| Crystal | Case | Method | Remark | Result |
|---|---|---|---|---|
| wurtzite GaN alloyed with Mg and Hf at 16.7% and 16.7% of the cation sites, respectively | fully relaxed, single Ga32Mg8Hf8N48 SQS | r2SCAN+rVV10 | this method missed its lab check | high-frequency dielectric constant perpendicular to the c axis 5.57; ion-clamped dielectric constant parallel to c 5.76 |
| (110) ZnF2 | reaction Zn* + 2 F* + Hhfac(g) → Zn vacancy + ZnF(hfac)(g) + HF(g) at a top Zn atom (originally bonded to 5 F), simulation cell with a 1.65 nm² cross-section parallel to the surface | r2SCAN+rVV10 | this method missed its lab check on which materials etch | overall reaction energy per atom removed 3.51 eV |
| Si–Ge oxidation reaction between HO2⁻ and the SiH2(OH)–Ge(SiH3)3 molecular cluster model of SiGe in aqueous solution | 3 additional explicit water molecules, 1 M etchant, stepwise oxidation | r2SCAN-D4/SMD//B3LYP-D4 | this method missed its lab check | relative Gibbs energy of the pre-reactive complex (25 °C, separated reactants as zero) -17.1 kJ mol⁻¹; G_rel of the 1st TS (forming Si–O bond, 25 °C, zero at separated reactants) 20.4 kJ mol⁻¹; relative Gibbs energy of the intermediate adduct (25 °C, separated reactants taken as zero) -17.0 kJ mol⁻¹; relative Gibbs energy of TS2 at 25 °C (forming Ge–O, breaking Si–Ge and O–O, transferring H, separated reactants = 0) -27.1 kJ mol⁻¹; Gibbs free energy change from the separated reactants to the product complex at 25 °C -431.9 kJ mol⁻¹ |
| gaseous Zn(SiH3)2 | name: bis(silyl)zinc | ωB97M-V//ωB97X-D3(BJ) | - | Zn 4s weight in the excess-electron MO of the relaxed anion 28 %; Si 3p weight in the excess-electron MO of the relaxed anion 22 %; H 1s weight in the excess-electron MO of the relaxed anion 8 %; Si 3s weight in the excess-electron MO of the relaxed anion 8 %; added-electron orbital character not attributable to occupied free-atom shells (geometry-optimized anion) 33 %; r_rms (added-electron orbital, anion at its optimized geometry) 2.5 Å |